Simulation summary

1. ordered NbAs₀.₂₅P₀.₇₅ in C2, (001) biaxial strain, ε_∥ = +2.4%, ε_⊥ = 0: PET-OMat-S (machine-learned potential) energy difference ΔE with respect to the unstrained lattice 24.27 meV/atom, average in-plane stress (tensile positive) 9.159 GPa
2. NiFeMn in Cm, +1.5% [010] uniaxial strain: SevenNet-0 (machine-learned potential) energy difference ΔE with respect to the unstrained lattice 2.031 meV/atom, uniaxial normal stress (compression negative) 3.810 GPa
3. Al2AsSb in R3m, -1% biaxial strain in the (11-20) plane: r²SCAN+rVV10 energy difference ΔE with respect to the unstrained lattice 2.314 meV/atom, average in-plane stress (tensile positive) -1.402 GPa
4. ordered Mg₀.₅Zn₀.₅SiN₂ in Pc, shear strain of +1.8% between the [010] and [001] directions: PET-MAD-S 1.6 (machine-learned potential) energy difference ΔE with respect to the unstrained lattice 1.217 meV/atom, shear stress τ 2.088 GPa
5. ordered Al₀.₇₅Ga₀.₂₅P in Cm, +3.6% [010] uniaxial strain: PET-MAD-S 1.6 (machine-learned potential) energy difference ΔE with respect to the unstrained lattice 10.10 meV/atom, uniaxial normal stress (compression negative) 4.395 GPa
6. Ge₅Si₇ in Cm, biaxial ε_∥ = +1%, (001) plane: Tersoff (force field) energy difference ΔE with respect to the unstrained lattice 1.987 meV/atom, average in-plane stress (tensile positive) 1.517 GPa
7. SnMo₃S₅Se₃ in P3m1, ε = -3% along [112̄0], all other strain components zero: PBE+D3(BJ) energy difference ΔE with respect to the unstrained lattice 11.31 meV/atom, uniaxial normal stress (compression negative) -6.311 GPa
8. ordered MnSe₀.₇₅Te₀.₂₅ in Pmm2, -3.6% [100] uniaxial strain: MACE-MPA-0 (machine-learned potential) energy difference ΔE with respect to the unstrained lattice 5.012 meV/atom, uniaxial normal stress (compression negative) -2.118 GPa
9. GaAuMn₆C₂ in P4/mmm, (100) biaxial strain, ε_∥ = +1%, ε_⊥ = 0: optB88-vdW (remark: doubtful: it includes the strain energy of another functional's geometry) energy difference ΔE with respect to the unstrained lattice 2.943 meV/atom
10. VNb₃Ti₂N₆ in Cm, biaxial ε_∥ = -2%, (001) plane: PET-OMat-S (machine-learned potential) energy difference ΔE with respect to the unstrained lattice 14.47 meV/atom, average in-plane stress (tensile positive) -11.67 GPa
11. CdPb₃S₄ in R3̄m, biaxial ε_∥ = +3%, (0001) plane: LDA energy difference ΔE with respect to the unstrained lattice 12.29 meV/atom, average in-plane stress (tensile positive) 2.757 GPa
12. BaCl2 in Pnma, -2.4% biaxial strain in the (001) plane: PBEsol energy difference ΔE with respect to the unstrained lattice 5.798 meV/atom, average in-plane stress (tensile positive) -1.342 GPa